Simulation summary

At the PBE+D3 level, Al₇Mg (P-6m2, no. 187) (remark: doubtful) shows a ΔE_mix vs. P63/mmc Mg and P63/mmc Al of 3.327 meV/atom.